We ran r²SCAN ΔSCF on r²SCAN+rVV10 geometries on a C atom (in a molecule with no bond to the surface; bonded to H and 2 C) of intact adsorbed acetylacetone (enol) on amorphous SiO2 with 4.1 OH per nm² (coverage 0.69 per nm²) (remark: not checked against measurements; one small patch, and a learned potential made the glass; the surface is metastable, as it has a lower form) and found that its C 1s XPS chemical shift vs. C bonded to H and 2 C in the free acetylacetone (Hacac) molecule is -0.08 eV, its initial-state part of the C 1s shift (relative to C bonded to H and 2 C in gaseous Hacac) is 0.63 eV and its final-state (screening) part of the C 1s shift (relative to C bonded to H and 2 C in gaseous Hacac) is -0.71 eV. When a C atom (in C4H13N2Si; bonded to 3 H and N; C-N 1.49 Å; one of 3 alike) of reacted SiH(NMe2)3 (split into C4H13N2Si (on Si) and C2H6N (on Si)) on bare Si(100), with buckled dimers (p(2×2)) (coverage 0.85 per nm²) is calculated with r²SCAN ΔSCF on r²SCAN+rVV10 geometries (remark: not checked against measurements; other products may be lower), the ΔBE(C 1s) vs. C bonded to 3 H and N in SiH(NMe2)3(g) is 0.35 eV, the C 1s core-level shift in the initial-state approximation, referenced to C bonded to 3 H and N in gaseous HSi(NMe2)3 is 2.11 eV and the final-state (screening) part of the C 1s shift (relative to C bonded to 3 H and N in gaseous SiH(NMe2)3) is -1.76 eV. When a C atom (bonded to 2 H and 2 C; one of 2 alike) of intact adsorbed BuOH on amorphous Al2O3 with 7.2 OH per nm² (coverage 0.90 per nm²) is calculated with HSE06 ΔSCF on r²SCAN+rVV10 geometries (remark: not checked against measurements; one small patch, and a learned potential made the glass; the surface is metastable, as it has a lower form), the core-level C 1s binding-energy shift (relative to C bonded to 2 H and 2 C in gaseous BuOH, 1.52 and 1.52 Å from its heavy neighbours) is 0.00 eV. When a C atom (bonded to 2 O and C) of intact adsorbed tBuCOOH on amorphous HfO2 with 6.7 OH per nm² (coverage 0.84 per nm²) is calculated with HSE06 ΔSCF on r²SCAN+rVV10 geometries (remark: not checked against measurements; one small patch, and a learned potential made the glass; at best metastable, as a reacted form is lower; less sure, as electrons probably drifted into a level that the hole pulls down), the core-level C 1s binding-energy shift (relative to C bonded to 2 O and C in gaseous tBuCOOH) is -0.91 eV. We ran RPBE ΔSCF on r²SCAN+rVV10 geometries on a C atom (bonded to 2 H and 2 C; one of 2 alike) of intact adsorbed butanal on adsorbate-free Ru(0001) (surface coverage 0.99 nm⁻²) (remark: not checked against measurements) and found that its core-level C 1s binding-energy shift (relative to C bonded to 2 H and 2 C in gaseous butanal, 1.50 and 1.52 Å from its heavy neighbours, after adding the adsorbate-free surface's work function) is -1.49 eV. We ran r²SCAN ΔSCF on r²SCAN+rVV10 geometries on a C atom (in C5H7O2; bonded to 3 H and C; one of 2 alike) of reacted acetylacetone (enol) (split into C5H7O2 (on Mo) and H (on Mo)) on p(2×1)-O/Mo(110) (0.5 ML, threefold hollow) (surface coverage 0.89 nm⁻²) (remark: not checked against measurements; other products may be lower) and found that its core-level C 1s binding-energy shift (relative to C bonded to 3 H and C in gaseous Hacac, 1.49 Å from its heavy neighbour, after adding the adsorbate-free surface's work function) is -0.90 eV, its initial-state part of the C 1s shift (relative to C bonded to 3 H and C in gaseous Hacac, 1.49 Å from its heavy neighbour, after adding the adsorbate-free surface's work function) is 1.24 eV and its final-state (screening) part of the C 1s shift (relative to C bonded to 3 H and C in gaseous Hacac, 1.49 Å from its heavy neighbour, after adding the adsorbate-free surface's work function) is -2.14 eV.